DFT results

At the GGA-PBEsol level, orthorhombic Ni<sub>3</sub>AgCu<sub>4</sub> [Pmm2] shows a mean density of states in a window of roughly ±0.4 eV centred on E<sub>F</sub> of 1.015 states/eV per atom, a spin polarization around the Fermi energy of -4.75 % and a largest on-site spin moment of 0.069 μB.
At the r²SCAN+SOC level, a 2D form of orthorhombic ordered Hf<sub>0.75</sub>Ti<sub>0.25</sub>Bi [Pmmn] (1 ML) (remark: doubtful) shows a mean density of states in a window of roughly ±0.2 eV centred on E<sub>F</sub> of 0.605 states/eV per atom.
At the GGA-PBEsol level, a (010) slab of CaZrO<sub>3</sub> (about 10 Å thick, orientation given in the ordered crystal's axes, with magnesium in place of the outermost calcium) shows an electron affinity χ of 2.29 eV.
According to vdW-DF2, monoclinic Ca<sub>6</sub>Mg<sub>3</sub>Cu<sub>10</sub>Au<sub>2</sub>Ga<sub>9</sub> [C2] (pair in the middle configuration) (remark: doubtful: it includes the strain energy of another functional's geometry) has a pair binding energy (negative = bound) of 0.035 eV.
According to r²SCAN, Pb<sub>Ge</sub> in L12 Ni<sub>3</sub>Ge [Pm-3m] (sublattice concentration 1/8) has a substitution energy of 2.04 eV.
At the r²SCAN level, Na<sub>Au</sub> in A15 V<sub>3</sub>Au (sublattice concentration 1/8) shows a mean density of states in a window of roughly ±0.4 eV centred on E<sub>F</sub> of 1.317 states/eV per atom.
At the r²SCAN level, P<sub>N</sub> in rhombohedral MnCN<sub>2</sub> [R-3m] (sublattice concentration 1/16) shows a substitution energy of 2.40 eV.
At the GGA-PBEsol level, the (010) surface plane of monoclinic Pt<sub>2</sub>NiCuAl<sub>6</sub> [Cm] (8.3 Å thin film) shows a work function Φ of 4.74 eV.
According to rev-vdW-DF2, B<sub>i</sub><sup>0</sup> in monoclinic PdCu<sub>4</sub> [C2/m] (30-atom cell, Pd-rich growth conditions) (remark: doubtful: it includes the strain energy of another functional's geometry) has a defect formation enthalpy ΔH<sub>f</sub> of 1.73 eV.
According to r²SCAN, C<sub>N</sub> in cubic Ca<sub>3</sub>MgN [Pm-3m] (sublattice concentration 1/7) has a mean density of states in a window of roughly ±0.4 eV centred on E<sub>F</sub> of 0.656 states/eV per atom.
According to r²SCAN, Sn substituting for Nb in NbMo3 [P4/mmm] (1 in 8) has a cell parameter a of 4.512 Å, a unit-cell parameter c of 3.187 Å, a mean dopant-site bond length (CN = 8) of 2.811 Å and a change in cell volume per atom of 0.442 %.
At the r²SCAN level, a (110) film of Ti3Te4 (about 7 Å thick) shows a work function Φ of 4.45 eV.